Computed values

Within r2SCAN, Zn/Ti co-substituted wurtzite AlN with cation-site fractions of 16.7% Zn and 16.7% Ti ((0001) thin film under +2% biaxial strain, one quasirandom Al₃₂Zn₈Ti₈N₄₈ supercell) (remark: the same calculation in r2SCAN+rVV10 missed its lab check) is found to have a piezoelectric coupling coefficient k_t^2 of 13.6 %. Within LDA, In/Y co-substituted wurtzite AlN with cation-site fractions of 16.7% In and 16.7% Y (relaxed lattice parameters and positions (zero stress), one Al₃₂In₈Y₈N₄₈ SQS, no configurational averaging) (remark: the same calculation in r2SCAN+rVV10 missed its lab check) is found to have a piezoelectric coupling coefficient k_t^2 of 9.6 %. Within r2SCAN, Ca/Hf co-substituted wurtzite GaN with cation-site fractions of 16.7% Ca and 16.7% Hf ((0001) thin film under -2% biaxial strain, one quasirandom Ga₃₂Ca₈Hf₈N₄₈ supercell) (remark: not checked against measurements) is found to have a piezoelectric coupling coefficient k_t^2 of 2.1 %. Al₀.₇₅Sc₀.₂₅N (wurtzite), Y content 16.7% of cation sites ((0001) thin film under +2% biaxial strain, one quasirandom Al₂₈Sc₁₂Y₈N₄₈ supercell) was studied in PBEsol (remark: the same calculation in r2SCAN+rVV10 missed its lab check), where its piezoelectric coupling coefficient k_t^2 equals 34.1 %. wurtzite Al0.83Sc0.17N with Gd on 16.7% of the cation sites (stress-free, one quasi-random Al32Sc8Gd8N48 cell) was studied in r2SCAN+rVV10 (remark: this method missed its lab check), where its piezoelectric coupling coefficient k_t^2 equals 13.8 %. Within r2SCAN+rVV10, scandium-doped wurtzite AlN (41.7% of cation sites) with dopants only in alternate basal planes (unstrained Al₂₈Sc₂₀N₄₈ supercell) (remark: this method missed its lab check) is found to have a piezoelectric coupling coefficient k_t^2 of 14.5 %. Li/Hf co-substituted wurtzite AlN with cation-site fractions of 8.33% Li and 16.7% Hf (relaxed lattice parameters and positions (zero stress), one Al₃₆Hf₈Li₄N₄₈ SQS, no configurational averaging) was studied in r2SCAN+rVV10 (remark: this method missed its lab check), where its piezoelectric coupling coefficient k_t^2 equals 18.9 %. wurtzite Al0.67Sc0.33N with P on 2.08% of the anion sites (stress-free, one quasi-random Al32Sc16PN47 cell) was studied in PBEsol (remark: the same calculation in r2SCAN+rVV10 missed its lab check), where its piezoelectric coupling coefficient k_t^2 equals 21.7 %. Within LDA, wurtzite AlN with Sc on 16.7% of the cation sites ((0001) film at +1% biaxial strain, one quasi-random Al40Sc8N48 cell) (remark: the same calculation in r2SCAN+rVV10 missed its lab check) is found to have a piezoelectric coupling coefficient k_t^2 of 19.8 %. yttrium-doped wurtzite AlN (16.7% of cation sites) with dopants only in alternate basal planes (unstrained Al₄₀Y₈N₄₈ supercell) was studied in PBEsol (remark: the same calculation in r2SCAN+rVV10 missed its lab check), where its piezoelectric coupling coefficient k_t^2 equals 9.5 %. Ca/Zr co-substituted wurtzite AlN with cation-site fractions of 16.7% Ca and 16.7% Zr ((0001) thin film under -1% biaxial strain, one quasirandom Al₃₂Ca₈Zr₈N₄₈ supercell) was studied in PBEsol (remark: the same calculation in r2SCAN+rVV10 missed its lab check), where its piezoelectric coupling coefficient k_t^2 equals 9.7 %. wz-AlN:La (25 at.% of cations) with La in unbroken [0001] columns (unstrained Al₃₆La₁₂N₄₈ supercell) was studied in PBEsol (remark: the same calculation in r2SCAN+rVV10 missed its lab check), where its piezoelectric coupling coefficient k_t^2 equals 2.1 %. Within PBEsol, Zn/Ti co-substituted wurtzite GaN with cation-site fractions of 4.17% Zn and 4.17% Ti (relaxed lattice parameters and positions (zero stress), one Ga₄₄Zn₂Ti₂N₄₈ SQS, no configurational averaging) (remark: not checked against measurements) is found to have a piezoelectric coupling coefficient k_t^2 of 1.6 %. Within HSE06, Na/Ga co-substituted wurtzite ZnO with cation-site fractions of 4.17% Na and 4.17% Ga (relaxed lattice parameters and positions (zero stress), one Zn₄₄Na₂Ga₂O₄₈ SQS, no configurational averaging) (remark: not checked against measurements) is found to have a piezoelectric coupling coefficient k_t^2 of 7.3 %. Within HSE06, wurtzite GaN with Ca on 12.5% of the cation sites and Sn on 12.5% of the cation sites (stress-free, one quasi-random Ga36Ca6Sn6N48 cell) (remark: not checked against measurements) is found to have a piezoelectric coupling coefficient k_t^2 of 3.4 %. Within r2SCAN, Mg/Hf co-substituted wurtzite GaN with cation-site fractions of 4.17% Mg and 4.17% Hf (relaxed lattice parameters and positions (zero stress), one Ga₄₄Mg₂Hf₂N₄₈ SQS, no configurational averaging) (remark: not checked against measurements) is found to have a piezoelectric coupling coefficient k_t^2 of 2.1 %. Within r2SCAN+rVV10, GaN (wurtzite), Sc content 20.8% of cation sites (relaxed lattice parameters and positions (zero stress), one Ga₃₈Sc₁₀N₄₈ SQS, no configurational averaging) (remark: not checked against measurements) is found to have a piezoelectric coupling coefficient k_t^2 of 5.3 %. AlN (wurtzite), Sc content 37.5% of cation sites (relaxed lattice parameters and positions (zero stress), one Al₃₀Sc₁₈N₄₈ SQS, no configurational averaging) was studied in LDA (remark: the same calculation in r2SCAN+rVV10 missed its lab check), where its piezoelectric coupling coefficient k_t^2 equals 30.3 %. Ca/Zr co-substituted wurtzite AlN with cation-site fractions of 8.33% Ca and 8.33% Zr ((0001) thin film under +2% biaxial strain, one quasirandom Al₄₀Ca₄Zr₄N₄₈ supercell) was studied in LDA (remark: the same calculation in r2SCAN+rVV10 missed its lab check), where its piezoelectric coupling coefficient k_t^2 equals 19.8 %. GaN (wurtzite), Gd content 33.3% of cation sites (relaxed lattice parameters and positions (zero stress), one Ga₃₂Gd₁₆N₄₈ SQS, no configurational averaging) was studied in PBEsol (remark: not checked against measurements), where its piezoelectric coupling coefficient k_t^2 equals 8.2 %. wurtzite Zn0.67Mg0.33O with Se on 2.08% of the anion sites (stress-free, one quasi-random Zn32Mg16O47Se cell) was studied in r2SCAN (remark: not checked against measurements), where its piezoelectric coupling coefficient k_t^2 equals 12.1 %. wurtzite GaN with B on 16.7% of the cation sites ((0001) film at +2% biaxial strain, one quasi-random Ga40B8N48 cell) was studied in r2SCAN+rVV10 (remark: not checked against measurements), where its piezoelectric coupling coefficient k_t^2 equals 2.2 %. Zn/Ti co-substituted wurtzite AlN with cation-site fractions of 12.5% Zn and 12.5% Ti (relaxed lattice parameters and positions (zero stress), one Al₃₆Zn₆Ti₆N₄₈ SQS, no configurational averaging) was studied in PBEsol (remark: the same calculation in r2SCAN+rVV10 missed its lab check), where its piezoelectric coupling coefficient k_t^2 equals 9.6 %. Within LDA, Al₀.₇₅Sc₀.₂₅N (wurtzite), Si content 6.25% of cation sites, compensating cation vacancies 2.08% of cation sites ((0001) thin film under 0% biaxial strain, one quasirandom Al₃₂Sc₁₂Si₃N₄₈ supercell) (remark: the same calculation in r2SCAN+rVV10 missed its lab check) is found to have a piezoelectric coupling coefficient k_t^2 of 19.4 %. Within LDA, wurtzite ZnO with Li on 4.17% of the cation sites and Al on 4.17% of the cation sites (stress-free, one quasi-random Zn44Li2Al2O48 cell) (remark: not checked against measurements) is found to have a piezoelectric coupling coefficient k_t^2 of 7.8 %. Within r2SCAN, wurtzite GaN with Ca on 8.33% of the cation sites and Zr on 8.33% of the cation sites ((0001) film at -2% biaxial strain, one quasi-random Ga40Ca4Zr4N48 cell) (remark: not checked against measurements) is found to have a piezoelectric coupling coefficient k_t^2 of 1.3 %. Within PBEsol, GaN (wurtzite), Sc content 25% of cation sites ((0001) thin film under +1% biaxial strain, one quasirandom Ga₃₆Sc₁₂N₄₈ supercell) (remark: not checked against measurements) is found to have a piezoelectric coupling coefficient k_t^2 of 9.9 %. Within PBEsol, wurtzite AlN with Li on 4.17% of the cation sites and Si on 8.33% of the cation sites (stress-free, one quasi-random Al42Si4Li2N48 cell) (remark: the same calculation in r2SCAN+rVV10 missed its lab check) is found to have a piezoelectric coupling coefficient k_t^2 of 7.5 %. Li/Ga co-substituted wurtzite ZnO with cation-site fractions of 8.33% Li and 8.33% Ga (relaxed lattice parameters and positions (zero stress), one Zn₄₀Li₄Ga₄O₄₈ SQS, no configurational averaging) was studied in HSE06 (remark: not checked against measurements), where its piezoelectric coupling coefficient k_t^2 equals 7.0 %. Ca/Ge co-substituted wurtzite AlN with cation-site fractions of 8.33% Ca and 8.33% Ge (relaxed lattice parameters and positions (zero stress), one Al₄₀Ca₄Ge₄N₄₈ SQS, no configurational averaging) was studied in r2SCAN (remark: the same calculation in r2SCAN+rVV10 missed its lab check), where its piezoelectric coupling coefficient k_t^2 equals 6.2 %. Within PBEsol, wurtzite GaN with Fe on 8.33% of the cation sites (stress-free, one quasi-random Ga44Fe4N48 cell) (remark: not checked against measurements; the gap is narrow, which makes responses unsure) is found to have a piezoelectric coupling coefficient k_t^2 of 1.4 %. wurtzite AlN with Sc on 45.8% of the cation sites (stress-free, one quasi-random Al26Sc22N48 cell) was studied in PBEsol (remark: the same calculation in r2SCAN+rVV10 missed its lab check; functionals disagree widely), where its piezoelectric coupling coefficient k_t^2 equals 47.9 %.